At the PBE0-D3(BJ)/SMD//B3LYP-D4 level, H3O⁺-mediated Si–O bond hydrolysis in Si(OH)2F–OSiH3 (SiO2 cluster model) in aqueous solution (plus 2 explicit H2O, etchant conc. 1 M, proceeding associatively) (remark: this method missed its lab check; in ωB97M-V/SMD it lies below a neighboring minimum, so is no barrier from that side; the vibrations don't confirm a saddle; probably too high, as the hydronium must stay beside the bond) shows a relative free energy of the second transition structure (H transfer) at 25 °C, with the sum of the isolated reactants set to zero of 74.6 kJ mol⁻¹.
At the ωB97M-V/C-PCM//B3LYP-D4 level, the aqueous cleavage of the Si-Si bond of Si(OH)-Si at a corner of a ten-atom cage cut from silicon and capped with H, as on a (111) face (a cluster model of silicon) by HF (3 further explicit waters, etchant at 1 mol/L, associative path) (remark: this method missed its lab check; no saddle was found, so a constrained structure stands in for it) shows a ΔG(separated reactants → TS2) for Si–Si bond cleavage at 25 °C of 98.1 kJ mol⁻¹.
At the ωB97M-V/C-PCM//B3LYP-D4 level, the cleavage of the Si–N bond of the silicon nitride cluster model Si(NH2)3-NHSiH3 by HF in aqueous solution (plus 3 explicit H2O, etchant conc. 1 M, proceeding associatively) (remark: this method missed its lab check; in ωB97M-V/SMD it lies below a neighboring minimum, so is no barrier from that side) shows a relative free energy of the second transition structure (H transfer) at 25 °C, with the sum of the isolated reactants set to zero of 10.9 kJ mol⁻¹ and a Gibbs free energy of the fourth transition state (Si-N bond cleavage) relative to the separated reactants at 25 °C of -2.0 kJ mol⁻¹.
According to LC-ωPBE-D3(BJ)/SMD//B3LYP-D4, Si nitride Si-N bond cleavage by OH⁻ (Si(NH2)3-NHSi(NH2)3 cluster, aqueous phase) (plus 3 explicit H2O, etchant conc. 1 M, proceeding associatively) (remark: this method missed its lab check; in ωB97M-V/SMD it lies below a neighboring minimum, so is no barrier from that side) has a relative free energy of the second transition structure (H transfer) at 25 °C, with the sum of the isolated reactants set to zero of 45.0 kJ mol⁻¹.
According to LC-ωPBE-D3(BJ)/SMD//B3LYP-D4, Si-O bond breaking by HF2⁻(aq) in SiO2 modeled as a Si(OSiH3)(OH)2-OSiH3 cluster (plus 3 explicit H2O, etchant conc. 1 M, proceeding associatively) (remark: this method missed its lab check; in ωB97M-V/SMD it lies below a neighboring minimum, so is no barrier from that side; the vibrations don't confirm a saddle) has a relative free energy of the second transition structure (H transfer) at 25 °C, with the sum of the isolated reactants set to zero of 39.4 kJ mol⁻¹.
At the LC-ωPBE-D3(BJ)/SMD//B3LYP-D4 level, HF-mediated Si–Ge bond scission in the SiGe model cluster SiH2(OH)-Ge(GeH3)3 in water (plus 3 explicit H2O, etchant conc. 1 M, proceeding associatively) (remark: this method missed its lab check; in ωB97M-V/SMD it lies below a neighboring minimum, so is no barrier from that side) shows a Gibbs free energy change ΔG on going from the separated reactants to the second TS (Si–Ge scission) at 25 °C of 72.2 kJ mol⁻¹.
According to ωB97M-V/C-PCM//B3LYP-D4, the aqueous cleavage of the Si-O bond of Si(OH)2-O in the ring Si(OH)2O(SiH2O) (a cluster model of strained SiO2) by water (model with 3 extra explicit waters, reacting associatively in pure water) (remark: this method missed its lab check; in ωB97M-V/SMD it lies below a neighboring minimum, so is no barrier from that side) has a relative free energy of the second transition structure (H transfer) at 25 °C, with the sum of the isolated reactants set to zero of 17.0 kJ mol⁻¹.
At the PBE0-D3(BJ)/SMD//B3LYP-D4 level, the aqueous Ga–Sb oxidation reaction between Br2 and the GaCl2(H2O)–SbH2 molecular cluster model of GaSb (extra explicit H2O: 3, etchant: 1 mol/L, reaction type: multistep oxidation) (remark: this method missed its lab check; no saddle was found, so a constrained structure stands in for it; includes the metal's uptake of water; the metal may hold too few waters) shows a ΔG_TS2 relative to the free reactants (Sb-Br bond forming, T = 25 °C) of -154.2 kJ mol⁻¹.